Computed values

| compound | system | theory | remark | result |
|---|---|---|---|---|
| YC$_2$/AlGaAs$_2$(110) metal-semiconductor junction | - | r2SCAN with HSE06 band edges | this method failed its lab check | Schottky barrier Φ$_n$ 0.56 eV; Schottky barrier Φ$_p$ 1.18 eV |
| junction between MgS and ZnMgS (Zn content 12.5%), (001) orientation, at the in-plane lattice constant of ZnSe | - | HSE06 with spin–orbit coupling | - | conduction band lineup (Zn$_{0.125}$Mg$_{0.875}$S measured from MgS) -0.112 eV; valence band lineup (MgS measured from Zn$_{0.125}$Mg$_{0.875}$S) -0.172 eV; computed band gap E$_g$ of MgS 4.539 eV; computed band gap E$_g$ of Zn$_{0.125}$Mg$_{0.875}$S 4.255 eV |
| P4$_1$2$_1$2 SiO$_2$(001)/Pnma GeS(001) heterointerface | - | r2SCAN+rVV10 with HSE06 band edges | - | valence band lineup (SiO$_2$ measured from GeS) -3.88 eV; conduction band lineup (SiO$_2$ measured from GeS) 1.99 eV |
| junction between GaSb and AlGaSb (Al content 81.25%), (001) orientation, at the in-plane lattice constant of Al$_{0.8125}$Ga$_{0.1875}$Sb | - | HSE06 with spin–orbit coupling | - | conduction band lineup (Al$_{0.8125}$Ga$_{0.1875}$Sb measured from GaSb) 0.527 eV; valence band lineup (GaSb measured from Al$_{0.8125}$Ga$_{0.1875}$Sb) 0.419 eV; computed band gap E$_g$ of GaSb 0.496 eV; computed band gap E$_g$ of Al$_{0.8125}$Ga$_{0.1875}$Sb 1.442 eV |
| Pm-3m TiRe(100)/P4/mmm K$_2$PdCl$_4$(001) interface | - | r2SCAN+rVV10 with HSE06 band edges | this method failed a lab check: a barrier's change between two metals on one substrate | Schottky barrier Φ$_n$ 0.34 eV; Schottky barrier Φ$_p$ 2.71 eV |
| P-42$_1$c Pd$_4$S(100) on P-4m2 AlGaAs$_2$(112) [zincblende (110)] | - | r2SCAN+rVV10 | this method failed a lab check: work of separation | separation work 2.43 J/m2 |
| R-3c NdAlO$_3$(10-14)/P-4m2 CdZnTe$_2$(100) [zincblende (110)] heterointerface | - | r2SCAN+rVV10 with HSE06 band edges | 4f levels left out | valence band lineup (NdAlO$_3$ measured from CdZnTe$_2$) -3.00 eV; conduction band lineup (NdAlO$_3$ measured from CdZnTe$_2$) 1.15 eV |
| monolayer MoTe$_2$ stacked on monolayer PtSeS | - | r2SCAN+rVV10 with HSE06 band edges | this method failed a lab check: barrier for holes | valence band lineup (PtSeS measured from MoTe$_2$) -1.442 eV |
| I-42d MgSiAs2(001) on P3121 Te(10-10) | - | r2SCAN+rVV10 with HSE06 band edges | - | valence band lineup (MgSiAs$_2$ measured from Te) -0.81 eV; conduction band lineup (MgSiAs$_2$ measured from Te) 0.54 eV |
| P-62m Pt$_2$Ge(10-10) on Aea2 Si$_2$CN$_4$(100) | - | r2SCAN+rVV10 | this method failed a lab check: work of separation | separation work 1.50 J/m2 |
| junction between InAs and AlGaSb (Al content 93.75%), (001) orientation, at the in-plane lattice constant of InAs | - | HSE06 with spin–orbit coupling | - | conduction band lineup (Al$_{0.9375}$Ga$_{0.0625}$Sb measured from InAs) 1.349 eV; valence band lineup (InAs measured from Al$_{0.9375}$Ga$_{0.0625}$Sb) -0.262 eV; computed band gap E$_g$ of InAs 0.300 eV; computed band gap E$_g$ of Al$_{0.9375}$Ga$_{0.0625}$Sb 1.387 eV |
| Pa-3 PdAs$_2$(110) on Fddd Ag$_2$SO$_4$(011) | - | r2SCAN+rVV10 | this method failed a lab check: work of separation | separation work 1.09 J/m2 |
| WB2 on InAlP2(110) | - | r2SCAN with HSE06 band edges | this method failed its lab check | Schottky barrier Φ$_n$ 0.92 eV; Schottky barrier Φ$_p$ 1.31 eV |
| Pm-3m LaAlO$_3$(110) on P6$_3$/mmc LaSeF(10-10) | - | r2SCAN+rVV10 | - | separation work 1.05 J/m2; shortest interatomic distance across the interface 1.84 Å; interface dipole potential 0.13 eV |
| Pm-3m HfIr$_3$(100) on P6$_3$/mmc BN(0001) | - | r2SCAN+rVV10 | - | shortest interatomic distance across the interface 2.21 Å; interface dipole potential 1.23 eV |
| In(101)/SnO$_2$(101) interface | - | r2SCAN+rVV10 with HSE06 band edges | - | Schottky barrier Φ$_n$ -0.09 eV |
| P-4m2 HgCdTe$_2$(100) [zincblende (110)]/P2$_1$/c La$_2$SiO$_5$(010) heterointerface | - | r2SCAN+rVV10 with HSE06 band edges | - | valence band lineup (HgCdTe$_2$ measured from La$_2$SiO$_5$) 3.04 eV; conduction band lineup (HgCdTe$_2$ measured from La$_2$SiO$_5$) -2.77 eV |
| Fm-3m PbS(100) on Pnnm RuP$_2$(101) | - | r2SCAN+rVV10 | - | separation work 1.12 J/m2; shortest interatomic distance across the interface 2.29 Å; interface dipole potential -1.38 eV |
| junction between KTa$_{0.25}$Sb$_{0.75}$O$_3$ and CaZrO$_3$, (001) orientation, at the in-plane lattice constant of SrTiO$_3$ | - | a dielectric-dependent hybrid with spin–orbit coupling | - | valence band lineup (KTa$_{0.25}$Sb$_{0.75}$O$_3$ measured from CaZrO$_3$) -0.277 eV; computed band gap E$_g$ of KTa$_{0.25}$Sb$_{0.75}$O$_3$ 3.582 eV; computed band gap E$_g$ of CaZrO$_3$ 6.229 eV |
| junction between LaYO$_3$ and Ba$_{0.5}$Pb$_{0.5}$HfO$_3$, (001) orientation, at the in-plane lattice constant of LaYO$_3$ | - | a dielectric-dependent hybrid with spin–orbit coupling | this method failed a lab check: barrier for electrons | conduction band lineup (Ba$_{0.5}$Pb$_{0.5}$HfO$_3$ measured from LaYO$_3$) -2.128 eV |
| junction between In$_{0.6875}$Al$_{0.3125}$As$_{0.6875}$Sb$_{0.3125}$ and GaSb, (110) orientation, at the in-plane lattice constant of GaSb | - | HSE06 with spin–orbit coupling | - | conduction band lineup (GaSb measured from In$_{0.6875}$Al$_{0.3125}$As$_{0.6875}$Sb$_{0.3125}$) 0.459 eV; valence band lineup (In$_{0.6875}$Al$_{0.3125}$As$_{0.6875}$Sb$_{0.3125}$ measured from GaSb) -0.469 eV; computed band gap E$_g$ of In$_{0.6875}$Al$_{0.3125}$As$_{0.6875}$Sb$_{0.3125}$ 0.603 eV; computed band gap E$_g$ of GaSb 0.593 eV |
| Y$_{0.9}$Ga$_{0.1}$O$_{1.5}$ deposited on Si | - | r2SCAN with hybrid band edges | a learned potential made the glass; this method failed its lab check | electron tunneling barrier 1.651 eV; hole tunneling barrier 2.909 eV |
| Ni$_2$B/c-BN(110) metal-semiconductor junction | - | r2SCAN with HSE06 band edges | this method failed its lab check | Schottky barrier Φ$_n$ 2.71 eV; Schottky barrier Φ$_p$ 3.07 eV |
| P_Ge substitutional impurity at the NiGe(001)∥Ge(001) interface | 1.03×10¹⁴ cm⁻² | hybrid DFT (HSE06) | the Fermi level reaches a band edge; a coarse k-mesh; an idealized interface; the same calculation in r2SCAN failed its lab check | dopant-induced shift of the electron Schottky barrier -0.03 eV |